Computed values

| Formula | Space group | System | Method | Remark | Highest-frequency Γ mode without LO–TO splitting [1/cm] |
|---|---|---|---|---|---|
| Pt3Al5 | Cmmm, No. 65 | - | SevenNet-l3i5 (machine-learned potential) | without LO-TO splitting | 374 |
| ScRh4Ga3 | R-3m, No. 166 | - | MACE-MPA-0 (machine-learned potential) | without LO-TO splitting | 248 |
| CaInAsS | R3m, No. 160 | - | PET-MAD-S 1.6 (machine-learned potential) | without LO-TO splitting | 286 |
| BaPbTeO6 | P312, No. 149 | - | MACE-MPA-0 (machine-learned potential) | without LO-TO splitting | 626 |
| MgCuP | P4/nmm, No. 129 | - | PET-OMat-S (machine-learned potential) | without LO-TO splitting | 347 |
| Ir3Co4Rh | P4mm, No. 99 | - | MACE-MPA-0 (machine-learned potential) | without LO-TO splitting | 228 |
| In4GaP4Bi | R3m | - | SevenNet-0 (machine-learned potential) | without LO-TO splitting | 327 |
| TiCu2Al | P4/mmm, No. 123 | - | HSE | without LO-TO splitting | 275 |
| GdBi2O4Cl | P4/mmm, No. 123 | (001)-plane biaxial strain: -3% | HSE | without LO-TO splitting | 580 |
| CsRb2ReO4 | I-4, No. 82 | - | PET-OMat-S (machine-learned potential) | without LO-TO splitting | 834 |
| montroydite (HgO) | Pnma | -1.5% uniaxial strain along [100] | PBEsol+D3(BJ) | doubtful: it relaxed to a cell whose proportions differ from the given one's by over 8%; without LO-TO splitting | 459 |
| Cu3NbSeTe3 | R3m, No. 160 | - | MACE-MPA-0+D3(BJ) (machine-learned potential) | without LO-TO splitting | 287 |
| NbCu3 | Fm-3m, No. 225 | - | PET-MAD-S 1.6 (machine-learned potential) | without LO-TO splitting | 239 |
| Ge2STe | R3m | +0.75% biaxial strain in the (0001) plane | MACE-MPA-0 (machine-learned potential) | without LO-TO splitting | 201 |
| InAl5P2As4 | P3m1, No. 156 | - | PET-OMAD-S (machine-learned potential) | without LO-TO splitting | 440 |
| AgCu8 | C2/m | - | PET-OMat-S (machine-learned potential) | without LO-TO splitting | 217 |
| UAgSi | P63/mmc, No. 194 | - | GGA-PBEsol | without LO-TO splitting | 260 |
| MgZrAg | P4/nmm | - | GGA-PBEsol | without LO-TO splitting | 248 |
| KNa2Bi | Pmmn, No. 59 | - | GGA-PBEsol | without LO-TO splitting | 178 |
| Sr5Pt2Sn | I4/mcm, No. 140 | - | GGA-PBEsol | without LO-TO splitting | 146 |
| Al7N2P2As3 | Cm, No. 8 | - | GGA-PBEsol | without LO-TO splitting | 625 |
| Fe8PtNi | P3m1, No. 156 | - | PET-OMat-S (machine-learned potential) | without LO-TO splitting | 282 |
| PbSn2Se3 | P-3m1 | - | r²SCAN | without LO-TO splitting | 158 |
| ordered Ba0.5Ca0.5CdBi2 | Imma, No. 74 | - | PET-OMAD-S (machine-learned potential) | without LO-TO splitting | 139 |